r²SCAN predicts that Gd2YCuAl3Si2 (Amm2) has a net moment of 0.00 μB per atom.